r2SCAN+D3(BJ) run on SrSnGe2 [P4/mmm], at a pressure of 0.5 GPa (remark: doubtful) finished: D(E) averaged from about 0.2 eV below to about 0.2 eV above EF = 0.499 states/eV per atom, average band velocity magnitude at EF = 6.018 10⁵ m/s